DFT results

antiferrodistortive SrTiO3, Re_Ti, charge +2, spin 1/2, about C1 symmetry, nucleus: Re with 6 O at 1.84 to 1.96 Å, part of the defect and with the most spin by HSE06 hybrid DFT (remark: transition-metal guests' couplings missed their lab check; some of the distortion may be the host's own; the orbital term is left out, and may be large) -> axial ¹⁸⁷Re hyperfine coupling b (A∥ = a + 2b) -229 MHz